Simulation summary

a-InGaZnO4 (cooling rate 270 K/ps), O atom (bonded to 2 In and 1 Ga; 3.37 Å from the defect) at interstitial H (charge +1; as a hydroxyl; nearest metals Ga at 2.4 Å, Ga at 2.6 Å, In at 2.7 Å, In at 2.8 Å and Ga at 2.9 Å)
functional: HSE06 on r2SCAN geometries
remark: such values missed their lab check; a learned potential made the glass
NQCC C_Q for ¹⁷O: 3.22 MHz